Computed values

Calculations on CsCl-type CsI [Pm-3m] with BEEF-vdW yield a single-crystal elastic constant C33 of 19.8 GPa, a single-crystal elastic constant C44 of 4.2 GPa and a single-crystal elastic constant C66 of 4.2 GPa. As measured, CsI (Pm-3m) has a C44 of 6.4 GPa (CsCl structure, 298 K, adiabatic). Calculations on K₂Mg(CO₃)₂ [#166] with LAK yield a single-crystal elastic constant C33 of 74.5 GPa, a single-crystal elastic constant C44 of 11.1 GPa and a single-crystal elastic constant C66 of 65.5 GPa. With SCAN, we obtain for cubic CrN a single-crystal elastic constant C33 of 646 GPa, a single-crystal elastic constant C44 of 170 GPa and a single-crystal elastic constant C66 of 170 GPa. Calculations on CuH [#186] with BLYP yield a single-crystal elastic constant C33 of 128 GPa, a single-crystal elastic constant C44 of 29.4 GPa and a single-crystal elastic constant C66 of 29.5 GPa. Calculations on skutterudite CoP₃ with vdW-DF-cx yield a single-crystal elastic constant C33 of 337 GPa, a single-crystal elastic constant C44 of 115 GPa and a single-crystal elastic constant C66 of 115 GPa. With r2SCAN+rVV10, we obtain for O'3-NaNiO₂ [#12] a single-crystal elastic constant C33 of 221 GPa, a single-crystal elastic constant C44 of 76.4 GPa and a single-crystal elastic constant C66 of 89.5 GPa. With PBE+D3, we obtain for hexagonal CrH a single-crystal elastic constant C33 of 506 GPa, a single-crystal elastic constant C44 of 207 GPa and a single-crystal elastic constant C66 of 146 GPa. Calculations on orthorhombic BeSiN2 [Pna21] with PBE0 yield a single-crystal elastic constant C33 of 545 GPa, a single-crystal elastic constant C44 of 168 GPa and a single-crystal elastic constant C66 of 195 GPa.